Calculated properties

At the GGA-PBEsol level, the (100) facet of antimony oxysulfide [Cmc2_1] (t_film = 7.7 Å) (remark: doubtful: the cells may differ in a second way, such as a distortion that only some of them made, so their differences needn't come from the stated change) shows a calculated direct band gap of 1.318 eV.
At the r2SCAN meta-GGA level, the (001) surface of Ti2TaMo6 [C2/m] (8.2 Å film) shows a work function of 3.71 eV.